{"compound": "hexagonal Hf6NiSb2", "space_group": "P-62m, No. 189", "method": "DFT-r2SCAN", "electron–phonon coupling constant λ": 0.36, "percentage of the electron-phonon coupling constant λ from the three lowest branches [%]": 28, "critical temperature for superconductivity [K]": 0.00, "anisotropic superconducting transition temperature [K]": 0.13, "renormalized Sommerfeld coefficient γ0(1 + λep) [mJ/(K² mol of formula units)]": 16, "density of states at the Fermi level for both spins [per eV per atom]": 0.56}